Computed values

## Ba2SbAsO7 [Imma]
SevenNet-l3i5 (machine-learned potential) results
remark: doubtful: the cell and its end members may not have kept one structure
ΔH_mix relative to Ba2Sb2O7 (Imma) and Ba2As2O7 (Imma): -21.79 meV/atom